DFT results

| compound | space group | functional | high-frequency dielectric constant ε_∞ (r2SCAN) |
|---|---|---|---|
| SrLaZrTaO4N2 | P21 | r²SCAN | 5.99 |
| CsKHgGe | Ama2 | r²SCAN | 10.21 |